DFT results

At the HSE level, ZnBi2 in P4_12_12 shows a magnetic moment of 0.00 μB per atom.